## diamond cubic silicon, H interstitial next to a substitutional Sn impurity (Hᵢ–Sn_Si), charge 0, spin 1/2, about C3v symmetry, nucleus: Si with 4 Si at 2.34 to 2.36 Å and 1 H at 2.69 Å, 3.84 Å from the atom with the most spin, mean of 3 alike
HSE06 results
remark: this charge is never the stable one; sensitive to the k-mesh
site spin magnetisation (Voronoi-cell integration): 0.038 electrons
PAW-sphere s spin population of the atom: 0.004 electrons
atomic p spin population ρ_p (PAW sphere): 0.015 electrons
d contribution to the site's PAW-sphere spin magnetisation: 0.001 electrons